Within r2SCAN, (111) cleavage through a layer of interstitial H in Ir [Fm3̄m, No. 225] (1 H per primitive in-plane unit cell (planar density 15.63 × 10¹⁴ cm⁻²), electrically neutral cell, fracture plane between layers originally 2.22 Å apart) is found to have an unrelaxed E_sep (opening δ = 0.25 Å) of 0.304 J m-2, an unrelaxed E_sep (opening δ = 0.32 Å) of 0.433 J m-2, an unrelaxed E_sep (opening δ = 0.45 Å) of 0.668 J m-2, an unrelaxed E_sep (opening δ = 0.65 Å) of 0.972 J m-2, an unrelaxed E_sep (opening δ = 0.9 Å) of 1.237 J m-2 and an unrelaxed E_sep (opening δ = 1.4 Å) of 1.518 J m-2.

a ferroelectric Pca2_1 Hf₀.₅Zr₀.₅O₂(001) film sandwiched between Mo(110) electrodes under short-circuit conditions (8 cation planes thick, ordered alloy, bcc Mo strained to fit the film, abrupt single-domain model, polarization counted from cubic fluorite, with Sr in place of all the outermost cations and 1 O removed for each outermost cation at its top interface, polarized toward the top interface) was studied in r²SCAN+rVV10 (remark: the same calculation in HSE06 missed its lab check; the film became distorted at an interface), where its n-type Schottky barrier with polarisation pointing away from the interface equals 1.93 eV, its n-type SBH (polarization into the interface) equals 2.55 eV, its hole injection barrier at the electrode from which the polarization points away equals 2.71 eV and its Φp (P pointing toward the interface) equals 2.09 eV.

interstitial O in amorphous Ga-Zn oxide (Ga:Zn = 5:1) (mean over sites) was studied in HSE06 (relaxed in HSE06) (remark: a learned potential made the glass; not checked against measurements, and a related check on crystals missed; the RPA puts such levels lower in energy), where its (0/2−) level's depth below the conduction band minimum equals 1.71 eV.

The titanium–germanium complex (TiZr–GeZr) in m-O₂Zr (most stable geometry for each charge state) was studied in HSE06 (remark: the pair may not be bound; the supercell may bias an open shell's anisotropy; its two charges lie on unlike sites or axes; not checked against measurements), where its CTL (-2/-3) referenced to the valence band edge, cell volume changed hydrostatically by -1.5% equals 4.216 eV, its CTL (-2/-3) referenced to the valence band edge, cell volume changed hydrostatically by +1.5% equals 4.058 eV, its defect level E(-2/-3) − Ev, (001) biaxial strain of -2% equals 4.410 eV, its defect level E(-2/-3) − Ev, (001) biaxial strain of +2% equals 3.952 eV, its (-2/-3) charge transition level above the VBM at -1% strain under uniaxial stress along [100] equals 4.186 eV and its (-2/-3) charge transition level above the VBM at +1% strain under uniaxial stress along [100] equals 4.066 eV.

Within PBEsol ΔSCF on r²SCAN+rVV10 geometries, a Si atom (bonded to N and 3 C; one of 2 alike) of intact adsorbed SiMe3(NHSiMe3) on bare Ta(110) slab (coverage = 0.81/nm2) (remark: not checked against measurements) is found to have a core-level Si 2p3/2 binding-energy shift (relative to Si bonded to N and 3 C in gaseous SiMe3(NHSiMe3), after adding the adsorbate-free surface's work function) of 0.32 eV.

Within ωB97X-D3(BJ), gaseous Hf(OMe)3(OSiMe3)⁺ (doublet, cation of: trimethoxo(trimethylsiloxo)hafnium) is found to have a distance from the Hf centre to the nearest ligand O atom of 1.904 Å, a maximum Hf–O distance (central atom to ligand) of 2.051 Å, a smallest O–Hf–O bond angle of 101 degrees and a largest angle subtended at Hf by two O atoms of 113 degrees.

interstitial H near the interface of HfO2 on Ga-terminated GaAs(001) (2.5 Å into the GaAs from interface 2, the lower cation-terminated (001) face of GaAs against HfO2, bonded to 1 As at charge +1, bonded to 1 Ga at charge -1) was studied in HSE06 (remark: one site in one model), where its net magnetic moment (spin only) in charge state +1 equals 0.00 μ_B, its shortest bond distance from the H atom, to a neighbouring As, charge state +1 equals 1.532 Å and its IAO atomic charge of H for the defect in charge state +1 equals -0.04 e.

gaseous CuI (name: copper monoiodide) was studied in binary-encounter-Bethe (BEB) theory on G0W0 levels//ωB97X-D3(BJ) (remark: not checked against measurements), where its maximum total electron-impact ionization cross section equals 8.81 Å² and its energy of the electron-impact ionisation cross-section maximum equals 76 eV.